We ran hybrid DFT (HSE06) on Cr at an interstitial site (Cr_i) in wurtzite AlN (P6_3mc, #186) and found that its r_min(Cr–N), charge state q = +3 is 1.94 angstrom, its r_min(Cr–N), charge state q = +2 is 2.04 angstrom, its r_min(Cr–N), charge state q = +1 is 2.11 angstrom and its r_min(Cr–N), charge state q = 0 is 2.14 angstrom.